Formula	Symmetry	Functional	Calculated band-gap energy [eV]
Sr16V7SiO32	P-1	r2SCAN+U	1.00